DFT results

Compound & System & Theory & Remark & Overlayer-induced change in work function ΔW [eV] \\
\hline
unmodified copper (100) & ordered monolayer of the phosphonic acid C18H39O3P (R-PO(OH)2 → RPO3H* + ½ H2, R = octadecyl), packing density 4.51 molecules/nm², 2 per supercell & r2SCAN+rVV10 on rev-vdW-DF2 geometries & this kind of calculation missed its lab check; such changes were mostly too negative & -0.86 \\